Within rev-vdW-DF2, GeF2O3S2 (P3121) is found to have a calculated bandgap of 0.6 eV. tetragonal GeS₂ (P4₂/nmc) was studied in HSE06+D3, where its calculated bandgap equals 2.4 eV. Experimentally, GeS2 (phase not stated) has a band gap of 3.4 eV. Al2B2P3Sb (P3m1) (on the lattice of Al2B2P3As) was studied in HSE06, where its calculated bandgap equals 0.0 eV. Within LDA, Y3Rh2ZnIn3 (P-62m) is found to have a calculated bandgap of 0.0 eV. tetragonal Ta₄Nb₃W (P4/mmm) (-0.8% uniaxial strain along [100]) was studied in r2SCAN, where its calculated bandgap equals 0.0 eV. Within LDA, Pt3TiTeSe7 (Cm) (-0.8% biaxial strain in the (001) plane) is found to have a calculated bandgap of 0.0 eV. triclinic C₁₀H₁₅N₃O₈ (P1) (at 2 GPa) was studied in HSE06+D3, where its calculated bandgap equals 5.7 eV. Within OFR2, Ba2YZrO6 (C2/m) is found to have a calculated bandgap of 0.0 eV. rhombohedral BiOF (R3̄m) was studied in LDA, where its calculated bandgap equals 2.9 eV. Measurements on BiOF (P4/nmm) find a band gap of 3.64 eV. Within HSE06, orthorhombic Pb₂GeS₃ (Amm2) (on the lattice of Pb2SnS3) is found to have a calculated bandgap of 1.7 eV. monoclinic ScMgAg₂Au₃ (C2) was studied in HSE12s, where its calculated bandgap equals 0.0 eV. MgSc2GeN4 (I-42m) was studied in DD-PBE0, where its calculated bandgap equals 4.0 eV.